| Crystal | Space group | System | Theory | Unit-cell parameter a [Å] | Lattice parameter c [Å] | Mean dopant-site bond length (CN = 4) [Å] | Change in cell volume per atom [%] |
|---|---|---|---|---|---|---|---|
| ordered Sn0.1Ge0.3Si0.6 | I-4m2 | boron-for-silicon substitution (B_{Si}) (next to 2 Ge and 2 Si), 1 out of 30 | r²SCAN | 3.937 | 28.09 | 2.118 | -1.705 |